Calculated properties

Th3CoCd3 (Fd-3m) by DFT (r2SCAN) => average volume per atom 25.4 A^3/atom